[r²SCAN+rVV10] CN2ORbSc(001) surface (P4/nmm, No. 129): ionisation energy = 4.72 eV
[r²SCAN+rVV10] B3Ba5BrO9 (C2221, No. 20): magnetic moment per atom = 0.00 Bohr magnetons per atom
[DFT-PBEsol] calcium titanium nitride CaTiN2 (Pmc21, No. 26): ΔHf = -1.44 eV atom⁻¹
[r²SCAN+rVV10] Al2SbAs (R3m): ρ = 4.02 g/cm³, energy relative to competing phases = 44 meV/atom, E_coh = 3.71 eV atom⁻¹